Computed values

AgHg2InS4 (No. 121); PBEsol; ΔH_f: -0.30 eV/atom
Mn2Fe4Pt3Ni3 (P4mm); PBEsol; ΔH_f: -0.07 eV/atom
Ba4Ca2SnGeTe8 (No. 12); PBEsol; ΔH_f: -1.30 eV/atom
HfZrS3Te (No. 6), freestanding sheet, 1L; PET-OMat-S (machine-learned potential) (remark: doubtful: it includes the strain energy of another functional's geometry); ΔH_f: -1.39 eV/atom